DFT results

We ran linear response in r²SCAN on Zr5Bi3Se in P63/mcm, hexagonal and found that its λe-ph is 0.57.
When TaSbAs in C2/m, monoclinic is calculated with PBEsol, the αK_T (PBEsol, 300 K) is 2.71 MPa/K and the magnitude of the average linear CTE at 300 K from PBEsol is 7.5 10⁻⁶/K.
We ran HSE06 on HfSn2S6 in P-3m1 and found that its calculated smallest direct band-gap energy Eg,dir is 2.52 eV.
When SrGe2Se3 in P-3m1, trigonal is calculated with r2SCAN, the electronic contribution to the dielectric constant is 13.48.